Computed values

With PBE+D3(BJ), we obtain for Sb substituting for Bi in La2BiO2 in I4/mmm (1 in 5) a density of states within about 0.4 eV of the Fermi level of 0.162 states/eV per atom.